Relaxed structures from a DFT study of a Si dangling bond (backed by two Si and one Ge, a model of the Pb1 centre) near the interface of SiO2 on Si0.75Ge0.25(001) strained to Si

They can include metastable forms and reference structures, such as a clean host or a free molecule. Learned potentials proposed many of the starting structures, and made any amorphous part.

A reaction's end (FGe20H7O70Si113), relaxed in r2SCAN:
211
Lattice="10.8886 0 0 0 10.8886 0 0.5327 0.1803 30.2467" pbc="T T T"
O 2.784 8.213 0.138
O 8.3 2.723 0.24
Si 4.384 4.124 0.64
Si 1.626 7.119 0.585
Si 3.908 9.334 0.614
Si 1.256 1.307 0.708
Si 7.427 7.395 0.749
Si 9.12 9.118 0.74
Si 7.225 1.579 0.76
Si 9.412 3.795 0.828
Si 2.783 5.428 1.832
Si 5.553 8.22 1.928
Si 2.801 0.057 1.956
Si 8.294 5.542 1.957
Si 0.071 8.22 1.961
Si 5.663 2.784 2.055
Si 8.268 10.864 2.088
Si 10.905 2.628 2.174
Si 4.175 6.791 3.244
Si 4.188 1.419 3.316
Si 1.472 4.09 3.31
Si 1.445 9.573 3.332
Si 6.977 4.17 3.392
Si 9.672 6.822 3.366
Si 6.823 9.567 3.396
Si 9.586 1.294 3.513
Si 2.843 8.189 4.64
Si 2.848 2.777 4.697
Ge 5.505 5.465 4.732
Si 8.267 8.204 4.697
Ge 5.48 0.038 4.778
Si 8.285 2.773 4.772
Ge 0.11 5.428 4.751
Ge 0.099 10.838 4.832
Ge 1.494 1.414 6.14
Si 4.161 4.096 6.142
Ge 1.506 6.854 6.116
Ge 6.915 6.858 6.134
Si 4.125 9.516 6.128
Ge 6.9 1.428 6.163
Si 9.633 4.077 6.17
Si 9.58 9.494 6.177
Si 10.987 2.743 7.545
Si 5.516 2.774 7.536
Si 8.271 5.447 7.51
Si 2.838 5.465 7.524
Si 5.513 8.211 7.515
Si 10.973 8.17 7.518
Si 2.816 10.889 7.521
Si 8.262 10.904 7.531
Si 4.157 1.397 8.861
Si 9.608 1.387 8.9
Si 1.483 4.09 8.879
Si 6.912 4.103 8.888
Si 4.171 6.848 8.894
Si 9.621 6.807 8.869
Si 1.444 9.531 8.874
Si 6.884 9.554 8.88
Si 8.262 8.18 10.203
Si 2.849 2.757 10.253
Si 8.27 2.765 10.271
Ge 10.974 5.421 10.261
Ge 5.533 5.457 10.28
Si 2.815 8.215 10.26
Ge 5.497 10.927 10.261
Ge 10.959 10.875 10.282
Si 9.56 9.487 11.633
Ge 1.498 1.391 11.658
Ge 6.874 1.433 11.687
Si 4.175 4.086 11.684
Si 9.619 4.082 11.687
Ge 1.479 6.812 11.667
Ge 6.94 6.853 11.679
Si 4.129 9.581 11.665
Si 10.997 2.73 13.027
Si 10.898 8.123 13
Si 5.519 8.253 12.984
Si 8.199 10.839 12.982
Si 5.513 2.802 13.13
Si 2.865 5.446 13.069
Si 8.299 5.455 13.075
Si 2.819 10.921 13.109
Si 9.593 1.295 14.253
Si 1.375 9.462 14.302
Si 1.485 4.069 14.402
Si 4.236 6.9 14.363
Si 6.835 9.553 14.416
Si 4.164 1.432 14.511
Si 6.946 4.155 14.477
Si 9.6 6.821 14.489
Si 10.87 10.765 15.619
Si 8.338 2.667 15.667
Si 2.764 8.184 15.671
Ge 11.009 5.418 15.831
Ge 5.758 5.762 15.831
Si 8.222 8.248 15.79
Si 3.008 2.985 15.871
Ge 5.533 10.942 15.896
O 1.059 0.833 16.389
Si 10.075 3.555 16.959
Si 4.163 4.626 17.019
Si 7.251 1.202 17.134
Si 1.754 6.605 17.077
Si 3.907 9.632 17.08
Si 9.355 9.779 17.096
O 2.393 2.575 17.383
Si 0.865 2.019 17.487
Ge 6.899 7.216 17.49
O 3.004 5.661 17.588
O 8.317 10.943 17.644
H 2.981 10.546 17.8
O 4.87 3.959 18.326
O 6.742 2.071 18.419
O 1.055 7.279 18.387
O 9.912 8.991 18.43
F 9.504 3.766 18.451
Si 5.271 8.565 18.597
O 0.379 1.307 18.856
O 1.058 4.297 18.98
Si 6.185 3.432 19.098
H 1.962 4.589 19.135
O 9.545 6.414 19.145
Si 10.573 7.683 19.138
O 7.318 4.579 19.19
Si 7.95 6.066 19.376
O 5.866 9.836 19.475
H 0.537 4.617 19.723
O 4.667 7.515 19.72
Si 10.868 1.198 20.409
O 5.707 3.086 20.586
O 10.987 8.085 20.65
O 9.26 1.074 20.676
O 7.764 6.387 20.979
Si 5.573 10.357 20.986
O 0.648 10.708 20.96
O 4.594 0.744 21.079
O 0.524 2.494 21.183
O 3.151 2.887 21.298
Si 4.489 7.611 21.333
Si 4.637 2.307 21.496
Si 10.887 9.378 21.616
O 6.981 10.807 21.616
O 2.974 7.162 21.69
Si 8.544 0.183 21.838
O 1.5 4.871 21.768
O 4.843 9.135 21.777
O 9.309 9.645 21.895
Si 1.713 3.245 21.956
O 5.474 6.615 22.126
Si 6.986 6.113 22.382
Si 2.295 6.013 22.605
O 6.981 4.545 22.82
O 5.177 2.537 23.008
O 0.765 9.1 23.003
O 8.722 0.94 23.248
O 3.473 5.211 23.367
O 1.581 2.755 23.482
O 7.609 6.969 23.611
O 1.35 6.664 23.732
Si 6.205 3.507 23.808
H 2.07 3.205 24.179
Si 0.621 8.028 24.198
O 9.968 7.688 24.437
O 7.217 2.567 24.642
Si 8.093 1.209 24.704
O 5.373 4.381 24.893
Si 3.943 5.118 24.902
Si 8.525 7.21 24.924
O 7.183 10.814 25.145
O 4.055 6.588 25.546
O 1.26 8.608 25.545
O 2.784 4.208 25.589
O 9.332 1.45 25.715
O 8.66 5.808 25.741
O 7.942 8.377 25.897
O 5.423 8.853 25.953
H 2.771 10.584 26.028
Si 6.873 9.572 26.149
O 0.741 2.729 26.407
Si 4.526 7.682 26.646
Si 2.097 9.44 26.651
Si 10.136 2.252 26.858
Si 2.024 3.588 26.876
O 9.313 3.612 27.204
Si 8.929 5.191 27.214
O 3.216 8.411 27.261
O 3.083 2.622 27.614
O 6.918 10.202 27.648
O 5.244 4.179 27.656
O 1.621 4.82 27.829
O 5.377 6.859 27.765
O 1.083 9.987 27.789
O 10.152 6.035 27.896
O 5.359 1.469 27.957
O 10.317 1.204 28.088
O 7.571 5.368 28.068
Si 4.548 2.834 28.259
Si 5.988 5.467 28.334
Si 6.135 0.253 28.711
Si 0.545 5.561 28.778
Si 10.998 10.794 28.796
O 9.894 9.77 29.407
O 1.328 6.777 29.502
O 5.074 10.216 29.517
H 7.68 7.343 29.559
O 7.193 0.954 29.702
O 4.419 3.119 29.849
O 10.881 4.484 29.839
O 5.731 5.388 29.939
H 2.317 2.446 29.983
O 0.929 0.383 30.1

A reaction's end (FGe20H7O70Si113), relaxed in r2SCAN:
211
Lattice="10.8886 0 0 0 10.8886 0 0.5327 0.1803 30.2467" pbc="T T T"
O 2.789 8.208 0.137
O 8.307 2.718 0.241
Si 4.383 4.124 0.64
Si 1.631 7.114 0.581
Si 3.913 9.331 0.61
Si 1.253 1.306 0.71
Si 7.429 7.39 0.747
Si 9.12 9.114 0.734
Si 7.229 1.576 0.757
Si 9.418 3.792 0.826
Si 2.786 5.428 1.836
Si 5.556 8.216 1.927
Si 2.802 0.052 1.952
Si 8.296 5.537 1.955
Si 0.072 8.213 1.955
Si 5.663 2.778 2.051
Si 8.27 10.859 2.085
Si 10.912 2.631 2.177
Si 4.18 6.788 3.245
Si 4.19 1.412 3.313
Si 1.478 4.089 3.315
Si 1.448 9.565 3.328
Si 6.979 4.162 3.389
Si 9.676 6.816 3.364
Si 6.827 9.562 3.395
Si 9.591 1.289 3.509
Si 2.846 8.183 4.64
Si 2.853 2.769 4.698
Ge 5.509 5.457 4.73
Si 8.271 8.197 4.697
Ge 5.482 0.031 4.777
Si 8.288 2.765 4.77
Ge 0.113 5.424 4.753
Ge 0.102 10.829 4.828
Ge 1.498 1.402 6.137
Si 4.167 4.088 6.143
Ge 1.511 6.847 6.118
Ge 6.92 6.849 6.132
Si 4.128 9.508 6.128
Ge 6.905 1.42 6.163
Si 9.637 4.067 6.17
Si 9.585 9.486 6.176
Si 10.992 2.729 7.543
Si 5.522 2.766 7.537
Si 8.275 5.437 7.51
Si 2.843 5.455 7.525
Si 5.516 8.2 7.514
Si 10.977 8.162 7.519
Si 2.819 10.88 7.522
Si 8.266 10.894 7.531
Si 4.162 1.388 8.861
Si 9.614 1.374 8.902
Si 1.489 4.075 8.876
Si 6.919 4.092 8.891
Si 4.177 6.837 8.897
Si 9.624 6.797 8.869
Si 1.449 9.521 8.877
Si 6.888 9.542 8.878
Si 8.263 8.168 10.203
Si 2.854 2.746 10.255
Si 8.278 2.753 10.274
Ge 5.538 5.445 10.284
Ge 10.977 5.403 10.253
Si 2.82 8.203 10.263
Ge 5.501 10.916 10.259
Ge 10.962 10.86 10.288
Si 9.562 9.468 11.638
Ge 1.502 1.38 11.661
Ge 6.881 1.418 11.687
Si 4.184 4.071 11.688
Si 9.628 4.069 11.692
Ge 1.484 6.787 11.658
Ge 6.946 6.841 11.684
Si 4.134 9.574 11.667
Si 11.009 2.722 13.037
Si 10.895 8.082 12.992
Si 5.524 8.245 12.985
Si 8.204 10.827 12.987
Si 5.524 2.785 13.134
Si 2.869 5.431 13.07
Si 8.309 5.443 13.08
Si 2.821 10.91 13.113
Si 9.597 1.287 14.257
Si 1.373 9.425 14.273
Si 1.5 4.058 14.417
Si 4.23 6.897 14.356
Si 6.84 9.541 14.423
Si 4.169 1.424 14.518
Si 6.954 4.145 14.481
Si 9.612 6.789 14.511
Si 10.872 10.724 15.588
Si 8.335 2.649 15.681
Si 2.744 8.16 15.668
Ge 5.745 5.75 15.814
Si 8.235 8.236 15.796
Si 3.03 2.982 15.892
Ge 11.013 5.372 15.864
Ge 5.521 10.919 15.904
O 1.132 0.755 16.312
Si 10.102 3.466 16.981
Si 4.163 4.64 17.042
Si 7.241 1.181 17.134
Si 1.751 6.587 17.102
Si 3.879 9.614 17.078
Si 9.363 9.775 17.103
Si 0.908 1.907 17.429
O 2.407 2.531 17.39
Ge 6.861 7.227 17.47
O 3.027 5.686 17.591
O 8.319 10.936 17.642
H 2.966 10.533 17.807
O 4.937 4.014 18.334
O 6.763 2.07 18.426
O 1.044 7.313 18.374
O 9.908 9.008 18.45
O 9.771 3.586 18.614
Si 5.254 8.577 18.601
O 0.44 1.188 18.799
H 8.872 3.835 18.896
Si 6.226 3.442 19.091
O 7.46 4.539 19.13
F 1.103 4.556 19.119
O 9.521 6.445 19.139
H 11.08 4.28 19.188
Si 10.577 7.698 19.15
Si 7.926 6.123 19.36
O 5.856 9.869 19.441
O 4.698 7.535 19.752
Si 10.917 1.198 20.361
O 5.788 3.152 20.598
O 9.308 1.103 20.654
O 10.988 8.1 20.66
Si 5.583 10.415 20.949
O 4.625 0.821 21.023
O 0.602 2.537 21.027
O 7.701 6.383 20.956
O 0.675 10.726 20.979
O 3.209 2.992 21.238
Si 4.495 7.674 21.362
Si 4.67 2.376 21.47
Si 10.899 9.398 21.623
O 7.005 10.852 21.555
O 2.985 7.221 21.719
Si 8.566 0.22 21.809
O 1.497 4.919 21.808
O 4.839 9.215 21.759
Si 1.743 3.303 21.866
O 9.32 9.678 21.886
O 5.487 6.715 22.194
Si 6.981 6.155 22.402
Si 2.313 6.049 22.617
O 6.965 4.59 22.845
O 5.188 2.567 22.994
O 0.763 9.119 23.014
O 8.714 0.975 23.225
O 1.601 2.713 23.364
O 3.507 5.248 23.363
O 7.681 7.001 23.593
Si 6.202 3.53 23.82
O 1.395 6.701 23.769
H 2.039 3.165 24.092
Si 0.656 8.059 24.223
O 10.013 7.704 24.503
O 7.218 2.584 24.641
Si 8.089 1.221 24.687
O 5.364 4.38 24.916
Si 3.937 5.127 24.904
Si 8.556 7.229 24.937
O 7.18 10.822 25.122
O 1.31 8.674 25.547
O 2.765 4.211 25.561
O 4.048 6.586 25.575
O 9.327 1.449 25.703
O 8.654 5.82 25.747
O 7.95 8.395 25.896
O 5.43 8.852 25.943
Si 6.874 9.585 26.135
H 2.821 10.63 26.097
O 0.741 2.717 26.383
Si 4.538 7.688 26.657
Si 2.134 9.474 26.682
Si 10.136 2.248 26.845
Si 2.018 3.587 26.85
O 9.321 3.613 27.192
Si 8.931 5.191 27.215
O 3.239 8.427 27.285
O 3.083 2.631 27.596
O 6.913 10.221 27.632
O 5.24 4.189 27.66
O 1.609 4.814 27.809
O 5.399 6.87 27.772
O 1.105 9.998 27.817
O 10.15 6.037 27.901
O 5.353 1.479 27.963
O 10.317 1.202 28.076
O 7.576 5.355 28.075
Si 4.54 2.844 28.257
Si 5.994 5.47 28.339
Si 6.134 0.259 28.706
Si 0.548 5.556 28.772
Si 10.993 10.799 28.802
O 9.888 9.766 29.401
O 1.34 6.765 29.496
O 5.081 10.214 29.514
H 7.681 7.338 29.558
O 7.197 0.955 29.697
O 4.402 3.129 29.847
O 10.887 4.479 29.837
O 5.734 5.389 29.944
H 2.314 2.428 29.967
O 0.894 0.392 30.123

A reaction's end (FGe20H7O70Si113), relaxed in r2SCAN:
211
Lattice="10.8886 0 0 0 10.8886 0 0.5327 0.1803 30.2467" pbc="T T T"
O 2.817 8.217 0.138
O 8.332 2.728 0.241
Si 4.416 4.128 0.64
Si 1.658 7.124 0.585
Si 3.94 9.338 0.613
Si 1.288 1.312 0.708
Si 7.459 7.4 0.749
Si 9.152 9.123 0.74
Si 7.258 1.583 0.76
Si 9.444 3.8 0.828
Si 2.815 5.433 1.832
Si 5.585 8.225 1.928
Si 2.833 0.062 1.956
Si 8.325 5.546 1.957
Si 0.103 8.224 1.961
Si 5.695 2.788 2.056
Si 8.3 10.869 2.089
Si 0.049 2.633 2.173
Si 4.207 6.796 3.244
Si 4.219 1.423 3.316
Si 1.504 4.095 3.31
Si 1.477 9.578 3.332
Si 7.008 4.174 3.392
Si 9.704 6.827 3.366
Si 6.855 9.572 3.396
Si 9.618 1.299 3.513
Si 2.875 8.194 4.64
Si 2.88 2.782 4.697
Ge 5.537 5.47 4.732
Si 8.299 8.208 4.697
Ge 5.511 0.043 4.778
Si 8.317 2.778 4.772
Ge 0.142 5.433 4.751
Ge 0.131 10.843 4.832
Ge 1.525 1.419 6.14
Si 4.193 4.1 6.142
Ge 1.538 6.858 6.116
Ge 6.947 6.863 6.133
Si 4.157 9.521 6.128
Ge 6.932 1.433 6.163
Si 9.665 4.081 6.17
Si 9.612 9.499 6.177
Si 11.019 2.748 7.545
Si 5.548 2.779 7.536
Si 2.87 5.469 7.524
Si 8.303 5.452 7.51
Si 5.545 8.216 7.515
Si 11.005 8.175 7.518
Si 2.848 10.894 7.521
Si 8.294 10.908 7.531
Si 4.189 1.402 8.861
Si 9.64 1.392 8.899
Si 1.515 4.094 8.879
Si 6.944 4.107 8.888
Si 9.653 6.812 8.869
Si 4.203 6.852 8.894
Si 1.476 9.536 8.874
Si 6.916 9.558 8.88
Si 8.293 8.184 10.203
Si 2.881 2.762 10.253
Si 8.302 2.769 10.271
Ge 11.005 5.426 10.261
Ge 5.564 5.462 10.28
Si 2.847 8.219 10.26
Ge 5.529 10.931 10.261
Ge 10.991 10.879 10.282
Si 9.592 9.491 11.633
Ge 1.53 1.395 11.658
Ge 6.906 1.437 11.687
Si 4.207 4.09 11.684
Si 9.651 4.086 11.687
Ge 1.511 6.817 11.666
Ge 6.971 6.857 11.679
Si 4.16 9.585 11.666
Si 11.029 2.734 13.027
Si 10.93 8.127 13
Si 5.551 8.257 12.984
Si 8.231 10.844 12.982
Si 5.546 2.806 13.13
Si 2.896 5.45 13.069
Si 8.331 5.459 13.075
Si 2.851 10.926 13.109
Si 9.626 1.298 14.253
Si 1.407 9.466 14.302
Si 1.517 4.073 14.401
Si 4.268 6.904 14.362
Si 6.867 9.557 14.416
Si 4.196 1.437 14.511
Si 6.978 4.159 14.478
Si 9.632 6.824 14.489
Si 10.902 10.768 15.619
Si 8.37 2.67 15.667
Si 2.796 8.188 15.67
Ge 11.041 5.421 15.831
Ge 5.789 5.766 15.831
Si 8.255 8.252 15.789
Si 3.04 2.99 15.87
Ge 5.564 10.945 15.896
O 1.092 0.836 16.389
Si 10.107 3.557 16.959
Si 4.195 4.63 17.019
Si 7.283 1.205 17.134
Si 1.786 6.608 17.076
Si 3.938 9.635 17.08
Si 9.387 9.783 17.096
O 2.427 2.579 17.382
Si 0.899 2.022 17.488
Ge 6.932 7.22 17.489
O 3.036 5.665 17.588
O 8.349 10.946 17.644
H 3.013 10.549 17.8
O 4.902 3.963 18.326
O 6.774 2.075 18.418
O 1.086 7.285 18.384
O 9.942 8.994 18.43
F 9.536 3.767 18.452
Si 5.303 8.569 18.596
O 0.415 1.312 18.858
O 1.091 4.307 18.98
Si 6.217 3.435 19.097
H 1.995 4.597 19.138
O 9.577 6.416 19.144
Si 10.604 7.686 19.137
O 7.351 4.583 19.189
Si 7.982 6.07 19.375
O 5.897 9.84 19.473
H 0.568 4.62 19.724
O 4.7 7.518 19.72
Si 10.902 1.201 20.41
O 5.74 3.091 20.585
O 11.02 8.087 20.648
O 9.294 1.076 20.675
O 7.796 6.391 20.977
Si 5.605 10.361 20.985
O 0.68 10.71 20.961
O 4.626 0.749 21.078
O 0.557 2.496 21.185
O 3.184 2.892 21.296
Si 4.522 7.615 21.333
Si 4.67 2.312 21.495
Si 10.919 9.38 21.615
O 7.013 10.809 21.615
O 3.006 7.165 21.689
Si 8.576 0.185 21.836
O 1.533 4.873 21.773
O 4.873 9.14 21.776
O 9.341 9.647 21.893
Si 1.747 3.247 21.958
O 5.508 6.621 22.127
Si 7.019 6.118 22.381
Si 2.33 6.016 22.607
O 7.012 4.55 22.82
O 5.21 2.541 23.008
O 0.796 9.102 23.002
O 8.756 0.94 23.248
O 3.509 5.215 23.368
O 1.618 2.755 23.482
O 7.645 6.974 23.61
O 1.387 6.669 23.735
Si 6.238 3.51 23.808
H 2.104 3.208 24.18
Si 0.655 8.031 24.199
O 10.004 7.688 24.441
O 7.252 2.571 24.639
Si 8.127 1.212 24.702
O 5.406 4.381 24.895
Si 3.978 5.122 24.903
Si 8.558 7.213 24.925
O 7.215 10.819 25.145
O 4.092 6.592 25.546
O 1.295 8.616 25.544
O 2.815 4.215 25.589
O 9.366 1.453 25.713
O 8.689 5.811 25.741
O 7.976 8.382 25.896
O 5.457 8.858 25.954
H 2.806 10.59 26.033
Si 6.907 9.577 26.149
O 0.774 2.734 26.407
Si 4.561 7.686 26.647
Si 2.132 9.445 26.653
Si 10.169 2.255 26.857
Si 2.057 3.593 26.876
O 9.344 3.615 27.203
Si 8.961 5.194 27.214
O 3.249 8.413 27.261
O 3.118 2.626 27.612
O 6.951 10.206 27.649
O 5.278 4.184 27.656
O 1.656 4.823 27.831
O 5.412 6.864 27.766
O 1.116 9.99 27.79
O 10.187 6.038 27.893
O 5.394 1.474 27.957
O 10.35 1.207 28.086
O 7.606 5.371 28.071
Si 4.582 2.838 28.259
Si 6.022 5.471 28.335
Si 6.168 0.257 28.711
Si 0.578 5.566 28.777
Si 11.031 10.798 28.796
O 9.925 9.774 29.407
O 1.359 6.782 29.502
O 5.107 10.22 29.516
H 7.712 7.348 29.559
O 7.226 0.958 29.703
O 4.45 3.124 29.849
O 10.912 4.49 29.838
O 5.764 5.392 29.94
H 2.349 2.45 29.98
O 0.96 0.388 30.101

A reaction's end (FGe20H7O70Si113), relaxed in r2SCAN:
211
Lattice="10.8886 0 0 0 10.8886 0 0.5327 0.1803 30.2467" pbc="T T T"
O 2.809 8.211 0.148
O 8.319 2.727 0.235
Si 4.412 4.113 0.635
Si 1.652 7.111 0.581
Si 3.929 9.332 0.628
Si 1.292 1.288 0.704
Si 7.451 7.397 0.743
Si 9.144 9.12 0.734
Si 7.25 1.579 0.759
Si 9.438 3.797 0.815
Si 2.812 5.424 1.827
Si 5.579 8.217 1.93
Si 2.83 0.056 1.971
Si 8.318 5.542 1.95
Si 0.093 8.216 1.954
Si 5.686 2.778 2.057
Si 8.293 10.864 2.086
Si 0.042 2.622 2.155
Si 4.197 6.79 3.243
Si 4.214 1.419 3.324
Si 1.496 4.085 3.298
Si 1.462 9.571 3.332
Si 6.998 4.173 3.387
Si 9.693 6.823 3.361
Si 6.847 9.568 3.394
Si 9.61 1.299 3.507
Si 2.863 8.19 4.637
Si 2.868 2.779 4.697
Ge 0.134 5.427 4.739
Ge 5.526 5.466 4.731
Si 8.29 8.206 4.695
Ge 5.505 0.037 4.778
Si 8.307 2.778 4.768
Ge 0.117 10.84 4.829
Ge 1.512 1.416 6.137
Si 4.179 4.1 6.143
Ge 1.523 6.854 6.109
Ge 6.934 6.863 6.13
Si 4.144 9.52 6.125
Ge 6.921 1.432 6.158
Si 9.656 4.084 6.164
Si 9.597 9.5 6.176
Si 11.005 2.747 7.541
Si 5.537 2.777 7.533
Si 2.853 5.471 7.522
Si 8.294 5.456 7.504
Si 5.531 8.217 7.512
Si 10.992 8.174 7.512
Si 2.837 10.895 7.517
Si 8.277 10.91 7.53
Si 4.173 1.406 8.861
Si 9.622 1.396 8.896
Si 1.498 4.095 8.877
Si 6.94 4.106 8.877
Si 9.635 6.821 8.869
Si 4.186 6.856 8.889
Si 1.463 9.536 8.866
Si 6.896 9.564 8.88
Si 8.276 8.199 10.205
Si 2.867 2.769 10.254
Si 8.287 2.773 10.277
Ge 10.98 5.424 10.255
Ge 5.556 5.459 10.256
Si 2.831 8.224 10.258
Ge 5.508 10.936 10.266
Ge 10.977 10.884 10.267
Ge 1.503 1.402 11.647
Si 9.576 9.516 11.631
Ge 6.881 1.448 11.692
Si 4.212 4.098 11.673
Si 9.633 4.093 11.701
Ge 1.492 6.81 11.652
Ge 6.947 6.856 11.659
Si 4.133 9.596 11.673
Si 11.025 2.745 13.036
Si 2.9 5.46 13.045
Si 10.906 8.123 12.973
Si 5.532 8.251 12.965
Si 8.225 10.878 12.991
Si 5.524 2.815 13.148
Si 8.286 5.463 13.074
Si 2.81 10.943 13.112
Si 9.593 1.357 14.287
Si 1.359 9.465 14.281
Si 1.569 4.062 14.387
Si 4.234 6.923 14.356
Si 6.86 9.547 14.376
Si 4.154 1.451 14.523
Si 6.947 4.177 14.509
Si 9.599 6.835 14.462
Si 10.847 10.763 15.599
Si 8.368 2.744 15.746
Ge 11.073 5.442 15.722
Si 2.776 8.232 15.663
Ge 5.702 5.761 15.845
Si 8.242 8.27 15.784
Ge 5.55 10.927 15.821
Si 3.042 2.996 15.961
O 1.125 0.782 16.316
Si 10.218 3.611 16.939
Si 1.735 6.656 17.029
Si 7.184 1.235 17.08
Si 4.125 4.682 17.136
Si 3.923 9.683 17.074
Si 9.313 9.838 17.117
Si 0.867 1.914 17.443
O 2.357 2.567 17.448
Ge 6.842 7.271 17.433
O 2.91 5.682 17.612
O 8.224 10.964 17.632
H 3.009 10.628 17.764
O 6.329 2.125 18.151
O 0.966 7.308 18.309
O 4.841 4.2 18.514
O 9.863 9.069 18.473
O 10.185 4.04 18.569
Si 5.274 8.617 18.601
O 0.362 1.161 18.785
H 10.091 4.986 18.799
Si 6.2 3.482 19.032
O 7.415 4.587 18.972
F 8.587 2.353 19.124
H 9.192 3.116 19.091
O 9.484 6.48 19.088
Si 10.541 7.745 19.121
Si 7.867 6.122 19.302
O 5.94 9.854 19.463
O 4.698 7.564 19.736
Si 11.048 1.115 20.392
O 5.952 3.097 20.569
O 11.008 8.054 20.633
O 9.516 1.033 20.901
O 0.831 2.464 20.936
O 7.721 6.344 20.917
O 0.832 10.618 20.929
Si 5.708 10.371 20.987
O 4.77 0.786 21.075
O 3.384 2.981 21.242
Si 4.542 7.659 21.355
Si 4.839 2.352 21.47
Si 11.02 9.333 21.63
O 7.148 10.748 21.59
O 1.631 4.886 21.665
O 3.029 7.226 21.734
Si 1.899 3.273 21.817
O 4.94 9.176 21.785
Si 8.687 0.134 21.946
O 9.465 9.606 22.009
O 5.516 6.653 22.154
Si 7.026 6.139 22.378
Si 2.361 6.01 22.572
O 7.056 4.59 22.867
O 5.332 2.548 23
O 0.923 9.029 22.994
O 1.685 2.736 23.323
O 8.75 0.885 23.361
O 3.539 5.218 23.351
O 7.708 7.02 23.558
O 1.371 6.584 23.711
Si 6.293 3.538 23.846
H 2.105 3.183 24.065
Si 0.708 7.975 24.198
O 10.044 7.709 24.456
O 7.301 2.615 24.703
Si 8.103 1.212 24.788
O 5.411 4.389 24.907
Si 3.974 5.114 24.894
Si 8.585 7.242 24.904
O 7.136 10.857 25.21
O 1.362 8.543 25.544
O 2.809 4.192 25.556
O 4.062 6.576 25.565
O 8.688 5.838 25.727
O 9.336 1.407 25.815
O 7.983 8.413 25.861
O 5.451 8.825 25.962
H 2.81 10.563 26.035
Si 6.885 9.569 26.168
O 0.775 2.711 26.379
Si 4.551 7.663 26.664
Si 2.142 9.417 26.659
Si 2.054 3.578 26.847
Si 10.181 2.256 26.891
O 9.372 3.634 27.195
Si 8.97 5.21 27.197
O 3.26 8.406 27.301
O 3.118 2.622 27.595
O 5.294 4.159 27.655
O 6.934 10.16 27.684
O 1.64 4.807 27.803
O 5.409 6.839 27.774
O 1.092 9.972 27.763
O 10.191 6.058 27.879
O 5.385 1.453 27.955
O 10.401 1.243 28.144
O 7.614 5.368 28.057
Si 4.579 2.822 28.253
Si 6.032 5.449 28.334
Si 6.156 0.241 28.723
Si 0.578 5.56 28.759
Si 11.046 10.787 28.802
O 9.92 9.78 29.405
O 1.372 6.765 29.49
O 5.087 10.225 29.537
H 7.698 7.346 29.554
O 7.218 0.953 29.702
O 4.438 3.113 29.842
O 10.898 4.49 29.82
O 5.78 5.366 29.94
H 2.338 2.422 29.964
O 1.005 0.324 30.108
